[GGA-PBE] SnPbGeSi3N8 (Pm): ΔE_mix vs. Pm Sn2GeSi3N8 and Pm Pb2GeSi3N8 = 6.284 meV/atom